DFT results

We ran hybrid DFT (HSE06) on Cs2Ga2As2O (C2/m) and found that its shortest distance between two atoms is 1.872 Å.
When Zr4NiS8 (C2/m) is calculated with DFT (PBEsol), the shortest distance between two atoms is 2.385 Å.
We ran DFT (r2SCAN) on Ta10W (C2/m) and found that its shortest distance between two atoms is 2.798 Å.
When SbAs2Se6 (C2/c) is calculated with DFT (PBEsol), the shortest distance between two atoms is 2.393 Å.
When Ca3Au4Ge2 (C2/m) is calculated with DFT (r2SCAN), the shortest distance between two atoms is 2.568 Å.
When NiVO4 (C2/c) is calculated with DFT (r2SCAN), the shortest distance between two atoms is 1.658 Å.
When Al2V2O7 (C2/c) is calculated with DFT (r2SCAN), the shortest distance between two atoms is 1.721 Å.
We ran DFT (PBEsol) on Ag4SbSe4 (C2/m) and found that its shortest distance between two atoms is 2.567 Å.
When NaHClBr (Cm) is calculated with DFT (r2SCAN), the shortest distance between two atoms is 1.421 Å.
We ran hybrid DFT (HSE06) on CsAu2F7 (C2/c) and found that its shortest distance between two atoms is 1.887 Å.
We ran DFT (PBEsol) on fergusonite samarium orthoniobate and found that its shortest distance between two atoms is 1.856 Å.
We ran DFT (PBEsol) on AgIn2Te3I (Cm) and found that its shortest distance between two atoms is 2.705 Å.
When Co3In2O8 (C2/m) is calculated with DFT (r2SCAN), the shortest distance between two atoms is 1.849 Å.
We ran DFT (r2SCAN) on Zr2Ti3Si4 (P21/c) and found that its shortest distance between two atoms is 2.409 Å.
We ran hybrid DFT (HSE06) on InGa3Al2N6 (C2) and found that its shortest distance between two atoms is 1.883 Å.
We ran hybrid DFT (HSE06) on Cd2ZnS2Te (Cm) and found that its shortest distance between two atoms is 2.343 Å.